Calculated properties

## LiGeSiN3 (Cm)
PET-OMAD-S (machine-learned potential) results
Hill shear modulus: 99.34 GPa
Young's modulus (Voigt–Reuss–Hill average): 240.3 GPa
frequency of the highest optical mode at Γ in the computed cell: 1031 1/cm
VRH Poisson's ratio: 0.210
polycrystalline longitudinal elastic wave velocity vl: 8.240 km s⁻¹
shear sound speed (polycrystalline): 4.995 km s⁻¹

## Ga2Se2S (P1)
PET-MAD-S 1.6+D3(BJ) (machine-learned potential) results
Hill shear modulus: 25.64 GPa
Young's modulus (Voigt–Reuss–Hill average): 63.29 GPa
frequency of the highest optical mode at Γ in the computed cell: 327.4 1/cm
excess enthalpy over a mechanical mixture of Cc Ga2Se3 and Cc Ga2S3: 8.227 meV per atom

## AlIn3P2Sb2 (Cm)
PET-MAD-S 1.6 (machine-learned potential) results
Hill shear modulus: 26.70 GPa
Young's modulus (Voigt–Reuss–Hill average): 68.86 GPa
frequency of the highest optical mode at Γ in the computed cell: 388.9 1/cm
excess enthalpy over a mechanical mixture of Cm In2PSb and Cm Al2PSb: 11.80 meV per atom
VRH Poisson's ratio: 0.289
Vickers hardness (empirical model): 4.032 GPa

## Co2NiFe (P4/mmm)
EAM (force field) results
Hill shear modulus: 56.90 GPa
Young's modulus (Voigt–Reuss–Hill average): 152.7 GPa
frequency of the highest optical mode at Γ in the computed cell: 309.8 1/cm
excess enthalpy over a mechanical mixture of Pm-3m Ni3Fe and Pm-3m Co3Fe: 0.654 meV per atom
VRH Poisson's ratio: 0.342
polycrystalline longitudinal elastic wave velocity vl: 5.244 km s⁻¹